DFT results

crystal	symmetry	case	method	remark	result
orthorhombic zinc diphosphide	Pna21, no. 33	at 20 GPa	r²SCAN	-	conduction-band effective mass 0.43 m_e
Hf3TaAl2C2	P-3m1	P-3m1 order with 17% unlike pairs	PBEsol	-	cell volume per atom 15.7 Å³ per atom
trigonal SbS	P-3m1, no. 164	+0.5% biaxial strain in the (0001) plane	rVV10	-	elastic strain energy 0.362 meV/atom; avg. in-plane stress (+ = tension) 0.436 GPa
tetragonal Sn2InCu9	P4/mmm, no. 123	-	r²SCAN	-	cell volume per atom 14.0 Å³ per atom
B20 AlPt	P213, no. 198	+1% uniaxial strain along [110]	r²SCAN+SOC	-	D(E) averaged from about 0.2 eV below to about 0.2 eV above E_F 0.191 states/eV per atom; elastic strain energy 0.958 meV/atom; σ (uniaxial, tension positive) 2.085 GPa
rhombohedral Bi2Au3KRb2	R-3m, no. 166	+4.5% shear strain between [0001] and [11-20]	TPSSh	-	calculated band gap 1.42 eV
PbHgZn2Te4	P3m1	-	r²SCAN	-	cell volume per atom 34.4 Å³ per atom
MnFe3B4	Cm	-	RPA@PBEsol	doubtful: it includes the strain energy of another functional's geometry	relative energy E_rel (reference: Pmm2 ordering) 6.806 meV/atom
rhombohedral AlBi2TiO6	R3, no. 146	-	PBEsol	-	bulk modulus B 127 GPa
monoclinic WZrS4	P2/m, no. 10	-	vdW-DF-cx	-	formation energy -1.31 eV per atom
trigonal Ga5InPSb5	P3m1, no. 156	-	PBEsol	-	arithmetic mean of the Voigt and Reuss shear moduli 28.71 GPa; aggregate Young's modulus Y (VRH) 72.73 GPa; stiffness matrix element C11 92.30 GPa; stiffness matrix element C12 33.78 GPa; stiffness matrix element C13 27.40 GPa; stiffness matrix element C33 106.4 GPa
NaMnAs	P4/nmm	at 4.5 GPa	HSE06	doubtful: it relaxed to a cell whose proportions differ from the given one's by over 8%	speed of sound (shear waves, polycrystal) 2.463 km s⁻¹; elastic-constant Debye temperature T_D 299.8 K
monoclinic MnGeF4	C2/c, no. 15	-	PBEsol	-	formation energy -2.09 eV per atom
triclinic C7H7N5O2S	P-1, no. 2	-	HSEsol	-	calculated smallest direct gap 4.838 eV
C8H12P4	P-1	-	r²SCAN+rVV10	-	cell volume per atom 12.3 Å³ per atom
triclinic C10H9N3	P-1, no. 2	at 1 GPa	DD-RSH-CAM	-	calculated band gap 5.00 eV
TiMoReSe6	Cm	-3.6% biaxial strain in the (010) plane	rev-vdW-DF2	-	cell volume per atom 19.4 Å³ per atom
rhombohedral Sc2SbAs	R-3m, no. 166	-	PBEsol	-	formation energy -1.18 eV per atom
rhombohedral Sn7Ge6Si	R3m, no. 160	-	r²SCAN	-	D(E) averaged from about 0.4 eV below to about 0.4 eV above E_F 0.067 states/eV per atom
rhombohedral Al3Co2Fe3	R3m, no. 160	at 12 GPa	EAM (force field)	-	cell volume per atom 11.9 Å³ per atom
BaMgLa2O5	Immm	-	r²SCAN	doubtful	hole conductivity effective mass (directional harmonic mean) 2.034 m_e
trigonal Cr2S3Se	P3m1, no. 156	+1% biaxial strain in the (0001) plane, other dimensions held	HSE12	-	calculated band gap 0.64 eV
chalcopyrite CuAlSe2	I-42d	+0.5% uniaxial strain along [001]	HSE06	-	mean transverse strain ε_trans -0.205 %
trigonal Fe2K2Si2O7	P-31m, no. 162	-	PBE+U	-	net magnetization 0.61 μ_B/atom